First-principles data

AlPO4 cancrinite framework at a temperature of 339 K and a pressure of 8 bar by PBE-D3(BJ) => energy relative to the quartz analog 10.4 kJ/mol per T